With LAK on r2SCAN geometries, we obtain for an O atom (bonded to 1 In, 1 Ga and 1 Zn; to 1 In, 1 Ga and 2 Zn without the defect; 1.85 Å from the defect) at an O vacancy (charge +2; the missing O was bonded to 1 In and 3 Zn; nearest metals In at 2.2 Å, Zn at 2.3 Å, Zn at 2.4 Å, Zn at 2.5 Å and Ga at 3.6 Å) in amorphous InGaZnO4 of low density (5.24 g/cm³) (remark: such values missed their lab check; a learned potential made the glass; includes a lasting rearrangement of the glass) a ¹⁷O C_Q of 5.24 MHz.